DFT results

- NbV4Rh (F-43m), -3% uniaxial strain along [001]: PET-MAD-S 1.6 (machine-learned potential) strain-induced change in total energy 4.391 meV per atom, uniaxial stress (tension positive) -3.307 GPa
- monoclinic zinc tungsten oxide, (010) biaxial strain, ε = -2%: PET-MAD-S 1.6+D3(BJ) (machine-learned potential) strain-induced change in total energy 7.206 meV per atom, average of the two in-plane principal stresses (tension taken as positive) -5.405 GPa
- tetragonal LaRhNiSnSb (P4/nmm), (100) biaxial strain, ε = -3%: PET-OMat-S (machine-learned potential) strain-induced change in total energy 21.59 meV per atom, average of the two in-plane principal stresses (tension taken as positive) -5.821 GPa
- trigonal La3YLu2O9 (P3m1), uniaxially strained by +1.5% along [0001], zero transverse strain: PBEsol strain-induced change in total energy 1.289 meV per atom, uniaxial stress (tension positive) 2.252 GPa
- monoclinic Cu2ZnSi2 (C2/m), (001) biaxial strain, ε = +1%: r²SCAN (remark: doubtful) strain-induced change in total energy 1.493 meV per atom
- tetragonal MnPt3Ni4 (P4/mmm), (001) biaxial strain, ε = -1%: PET-OMat-S (machine-learned potential) (remark: not the ground state) strain-induced change in total energy 1.845 meV per atom, average of the two in-plane principal stresses (tension taken as positive) -2.343 GPa
- cubic NbCu7 (Fm-3m), (001) biaxial strain, ε = -0.8%: PBEsol (remark: doubtful) strain-induced change in total energy 0.815 meV per atom, spin polarisation in the vicinity of the Fermi level 23.81 %
- CdSiP2 (I-42d), +1.5% biaxial strain in the (001) plane, other dimensions held: MACE-MPA-0 (machine-learned potential) strain-induced change in total energy 5.569 meV per atom, average of the two in-plane principal stresses (tension taken as positive) 2.608 GPa